orthorhombic Ag2Ca (space group Imma, #74) by PBEsol (remark: not checked against measurements) -> (ρ₀λ)_a, constant mean free path 11.9 ×10⁻¹⁶ Ω m², resistivity–mean free path product for transport along b, constant-λ approximation 18.8 ×10⁻¹⁶ Ω m², product of bulk resistivity and electron mean free path for current along c, with constant mean free path 15.8 ×10⁻¹⁶ Ω m², direction-averaged ρ₀λ product (constant mean free path approximation) 15.0 ×10⁻¹⁶ Ω m²
hexagonal HfOsP (space group P-62m, #189) by TASK (remark: not checked against measurements; the lattice has imaginary phonons at 295 K in one or more functionals) -> (ρ₀λ)_a, constant mean free path 30.2 ×10⁻¹⁶ Ω m², product of bulk resistivity and electron mean free path for current along c, with constant mean free path 8.50 ×10⁻¹⁶ Ω m², direction-averaged ρ₀λ product (constant mean free path approximation) 16.3 ×10⁻¹⁶ Ω m²
tetragonal Cu2LaSi2 (space group I4/mmm, #139) by HSE06 (remark: not checked against measurements) -> (ρ₀λ)_a, constant mean free path 16.3 ×10⁻¹⁶ Ω m², product of bulk resistivity and electron mean free path for current along c, with constant mean free path 13.5 ×10⁻¹⁶ Ω m², direction-averaged ρ₀λ product (constant mean free path approximation) 15.2 ×10⁻¹⁶ Ω m²
tetragonal BMo (space group I41/amd, #141) by PBEsol (remark: not checked against measurements) -> (ρ₀λ)_a, constant mean free path 9.18 ×10⁻¹⁶ Ω m², product of bulk resistivity and electron mean free path for current along c, with constant mean free path 13.6 ×10⁻¹⁶ Ω m², direction-averaged ρ₀λ product (constant mean free path approximation) 10.3 ×10⁻¹⁶ Ω m²
tetragonal Au2InLu2 (space group P4/mbm, #127) by TASK (remark: not checked against measurements; the lattice has imaginary phonons at 295 K in one or more functionals) -> (ρ₀λ)_a, constant mean free path 24.2 ×10⁻¹⁶ Ω m², product of bulk resistivity and electron mean free path for current along c, with constant mean free path 8.73 ×10⁻¹⁶ Ω m², direction-averaged ρ₀λ product (constant mean free path approximation) 15.2 ×10⁻¹⁶ Ω m²